adlayer of ZrCp on Al-terminated D023-ZrAl3(110), A = 2.45 nm² | RPBE//rev-vdW-DF2 (remark: not checked against measurements; at best metastable in rev-vdW-DF2; a forced packing, past saturation) | E_f per adsorbate at 4.5 nm⁻² (average, referenced to Zr(s), CH4(g) and H2(g)): 5.91 eV